Computed values

| Crystal | Space group | Method | Result |
|---|---|---|---|
| NaPdH3 | Pm-3m, cubic | phonons alone in r2SCAN, at 300 K | mean free path of electrons at 300 K in r2SCAN 64.5 nm |
| Na4WO5 | P-1, triclinic | HSE06 | computed band gap 5.06 eV |
| LiMnB4 | P6/mmm | PBE | density 3.49 g/cm³; energy above competing phases 110 meV/atom; cohesive energy 5.30 eV/atom; states at Fermi level 0.21 per eV per atom |
| CaNi2P2 | I4/mmm | r2SCAN | phonon-limited resistivity at 300 K along the best direction 9.62 μΩ cm; ratio of the highest to the lowest resistivity by direction 1.91; phonon-limited resistivity at 77 K by Ziman's formula in r2SCAN 1.79 μΩ cm; rise of the phonon-limited resistivity with temperature at 300 K in r2SCAN 0.38 % per K; Drude lifetime of the electrons at 300 K in r2SCAN 15.7 fs; plasma energy in r2SCAN 4.70 eV |